Simulation summary

Q: What does r²SCAN give for LaIr2Al2 (P4/nmm, No. 129) (face: (0 0 1))?
A: The mean surface energy of the equilibrium morphology is 1.57 J m-2, the fractional area of the dominant set of symmetry-equivalent faces on the Wulff polyhedron is 35 %, the flatness of the Wulff construction is 1.02, the elongation of the equilibrium crystal habit is 1, the Wulff shape sphericity Ψ is 0.96 and the formation energy at a particle size of 5 nm is -0.735 eV per atom.

Task: estimate the r²SCAN result for LaNiBi2 (P4/nmm, No. 129) (face: (1 1 1)).
Answer: mean surface energy of the equilibrium morphology 0.70 J m-2, fractional area of the dominant set of symmetry-equivalent faces on the Wulff polyhedron 51 %, flatness of the Wulff construction 1.008, elongation of the equilibrium crystal habit 1, Wulff shape sphericity Ψ 0.96 and formation energy at a particle size of 5 nm -0.478 eV per atom

Q: What does GGA-PBEsol give for Ti5Al2Sn (I4/mmm, No. 139)?
A: The mean surface energy of the equilibrium morphology is 1.84 J m-2, the flatness of the Wulff construction is 1, the elongation of the equilibrium crystal habit is 1.02, the Wulff shape sphericity Ψ is 0.93 and the formation energy at a particle size of 5 nm is -0.122 eV per atom.

Q: What does optB88-vdW give for moncheite (platinum ditelluride)?
A: The mean surface energy of the equilibrium morphology is 0.50 J m-2, the fractional area of the dominant set of symmetry-equivalent faces on the Wulff polyhedron is 37 %, the flatness of the Wulff construction is 2.36, the elongation of the equilibrium crystal habit is 1, the Wulff shape sphericity Ψ is 0.82 and the formation energy at a particle size of 5 nm is -0.254 eV per atom.

Task: estimate the r²SCAN result for MgZrBi (P4/nmm, No. 129).
Answer: mean surface energy of the equilibrium morphology 0.53 J m-2, flatness of the Wulff construction 1.056, elongation of the equilibrium crystal habit 1, Wulff shape sphericity Ψ 0.88 and formation energy at a particle size of 5 nm -0.102 eV per atom

Task: estimate the r²SCAN result for ZnGa3ON3 (Pmn21).
Answer: mean surface energy of the equilibrium morphology 1.90 J m-2, flatness of the Wulff construction 1 and formation energy at a particle size of 5 nm -0.719 eV per atom

Q: What does rev-vdW-DF2 give for Sb8Te9 (R-3m, No. 166)?
A: The mean surface energy of the equilibrium morphology is 0.32 J m-2, the fractional area of the dominant set of symmetry-equivalent faces on the Wulff polyhedron is 48 %, the flatness of the Wulff construction is 2.21, the elongation of the equilibrium crystal habit is 1, the Wulff shape sphericity Ψ is 0.82 and the formation energy at a particle size of 5 nm is -0.007 eV per atom.

Q: What does r²SCAN give for Zr2GeTe (P6_3/mmc, No. 194)?
A: The mean surface energy of the equilibrium morphology is 1.20 J m-2, the fractional area of the dominant set of symmetry-equivalent faces on the Wulff polyhedron is 37.5 %, the flatness of the Wulff construction is 1, the elongation of the equilibrium crystal habit is 1.06, the Wulff shape sphericity Ψ is 0.94 and the formation energy at a particle size of 5 nm is -0.796 eV per atom.

Q: What does r2SCAN+rVV10 give for Zr2Zn3Al (R-3m, No. 166)?
A: The mean surface energy of the equilibrium morphology is 1.968 J m-2, the flatness of the Wulff construction is 1.01, the elongation of the equilibrium crystal habit is 1, the Wulff shape sphericity Ψ is 0.97 and the formation energy at a particle size of 5 nm is -0.196 eV per atom.

Q: What does r²SCAN give for Sc2ZnGa5 (P4/mmm, No. 123)?
A: The mean surface energy of the equilibrium morphology is 1.206 J m-2, the fractional area of the dominant set of symmetry-equivalent faces on the Wulff polyhedron is 35 %, the flatness of the Wulff construction is 1, the elongation of the equilibrium crystal habit is 1.04, the Wulff shape sphericity Ψ is 0.96 and the formation energy at a particle size of 5 nm is -0.357 eV per atom.

Q: What does GGA-PBEsol give for TaMn3 (P3m1, No. 156)?
A: The mean surface energy of the equilibrium morphology is 3.373 J m-2, the flatness of the Wulff construction is 1, the elongation of the equilibrium crystal habit is 1.01, the Wulff shape sphericity Ψ is 0.98 and the formation energy at a particle size of 5 nm is 0.170 eV per atom.

Q: What does r2SCAN+U give for La2MgNiO6 (C2/m)?
A: The mean surface energy of the equilibrium morphology is 1.46 J m-2, the fractional area of the dominant set of symmetry-equivalent faces on the Wulff polyhedron is 34 %, the flatness of the Wulff construction is 1.13, the elongation of the equilibrium crystal habit is 1.01, the Wulff shape sphericity Ψ is 0.93 and the formation energy at a particle size of 5 nm is -2.694 eV per atom.

Task: estimate the r2SCAN+rVV10 result for NiZnGa (P4/nmm, No. 129).
Answer: mean surface energy of the equilibrium morphology 1.28 J m-2, fractional area of the dominant set of symmetry-equivalent faces on the Wulff polyhedron 43 %, flatness of the Wulff construction 1.038, elongation of the equilibrium crystal habit 1, Wulff shape sphericity Ψ 0.90 and formation energy at a particle size of 5 nm -0.070 eV per atom

Task: estimate the r2SCAN+rVV10 result for LaCu2Ga2 (I4/mmm, No. 139).
Answer: mean surface energy of the equilibrium morphology 1.356 J m-2, flatness of the Wulff construction 1.21, elongation of the equilibrium crystal habit 1, Wulff shape sphericity Ψ 0.95 and formation energy at a particle size of 5 nm -0.283 eV per atom

Q: What does r²SCAN give for Fe2Co2Al (I4/mmm, No. 139)?
A: The mean surface energy of the equilibrium morphology is 2.51 J m-2, the flatness of the Wulff construction is 1, the elongation of the equilibrium crystal habit is 1.016, the Wulff shape sphericity Ψ is 0.95 and the formation energy at a particle size of 5 nm is -0.063 eV per atom.

Task: estimate the r²SCAN result for Hf2TiN2 (P6_3mc, No. 186).
Answer: mean surface energy of the equilibrium morphology 2.021 J m-2, fractional area of the dominant set of symmetry-equivalent faces on the Wulff polyhedron 47 %, flatness of the Wulff construction 1, elongation of the equilibrium crystal habit 1.27, Wulff shape sphericity Ψ 0.94 and formation energy at a particle size of 5 nm -1.318 eV per atom

Q: What does r²SCAN give for Y2Nb2C3 (R-3m, No. 166)?
A: The mean surface energy of the equilibrium morphology is 1.11 J m-2, the flatness of the Wulff construction is 1.315, the elongation of the equilibrium crystal habit is 1 and the formation energy at a particle size of 5 nm is -0.393 eV per atom.

Task: estimate the r²SCAN result for NbNiSi (Pnma, No. 62).
Answer: mean surface energy of the equilibrium morphology 2.525 J m-2, fractional area of the dominant set of symmetry-equivalent faces on the Wulff polyhedron 33 %, flatness of the Wulff construction 1, elongation of the equilibrium crystal habit 1.03, Wulff shape sphericity Ψ 0.95 and formation energy at a particle size of 5 nm -0.490 eV per atom

Task: estimate the r²SCAN result for zirconium(IV) oxide (P4_2/nmc, No. 137).
Answer: mean surface energy of the equilibrium morphology 1.26 J m-2, fractional area of the dominant set of symmetry-equivalent faces on the Wulff polyhedron 49 %, flatness of the Wulff construction 1.23, elongation of the equilibrium crystal habit 1, Wulff shape sphericity Ψ 0.903 and formation energy at a particle size of 5 nm -3.597 eV per atom
As measured, ZrO2 (tetragonal, P42/nmc) has a mean surface energy of 0.9 J/m² (powder, nanostructure, surface enthalpy, nanocrystalline, area from XRD crystallite size, oxide melt solution calorimetry).

Task: estimate the DFT-LDA result for Ta2Te3 (C2/m, No. 12).
Answer: mean surface energy of the equilibrium morphology 0.27 J m-2, fractional area of the dominant set of symmetry-equivalent faces on the Wulff polyhedron 81 %, flatness of the Wulff construction 7.26, elongation of the equilibrium crystal habit 1.17, Wulff shape sphericity Ψ 0.49 and formation energy at a particle size of 5 nm -0.262 eV per atom

Task: estimate the r²SCAN result for LaIr2Ga2 (P4/nmm) (face: (0 0 1)).
Answer: mean surface energy of the equilibrium morphology 1.41 J m-2, fractional area of the dominant set of symmetry-equivalent faces on the Wulff polyhedron 46 %, flatness of the Wulff construction 1, elongation of the equilibrium crystal habit 1.02, Wulff shape sphericity Ψ 0.95 and formation energy at a particle size of 5 nm -0.613 eV per atom

Q: What does r2SCAN+rVV10 give for Tl2Mo2TeO9 (C2/c, No. 15)?
A: The mean surface energy of the equilibrium morphology is 0.36 J m-2, the fractional area of the dominant set of symmetry-equivalent faces on the Wulff polyhedron is 44 %, the flatness of the Wulff construction is 1.73, the elongation of the equilibrium crystal habit is 1.01, the Wulff shape sphericity Ψ is 0.85 and the formation energy at a particle size of 5 nm is -1.644 eV per atom.

Task: estimate the GGA-PBEsol result for Ti5Sn4 (P63/mcm).
Answer: mean surface energy of the equilibrium morphology 1.44 J m-2, fractional area of the dominant set of symmetry-equivalent faces on the Wulff polyhedron 52.1 %, flatness of the Wulff construction 1.1, elongation of the equilibrium crystal habit 1, Wulff shape sphericity Ψ 0.95 and formation energy at a particle size of 5 nm -0.213 eV per atom

Task: estimate the r²SCAN result for V4IrC2 (Cmcm, No. 63).
Answer: mean surface energy of the equilibrium morphology 2.444 J m-2, fractional area of the dominant set of symmetry-equivalent faces on the Wulff polyhedron 50 %, flatness of the Wulff construction 1.01, elongation of the equilibrium crystal habit 1.05, Wulff shape sphericity Ψ 0.90 and formation energy at a particle size of 5 nm -0.304 eV per atom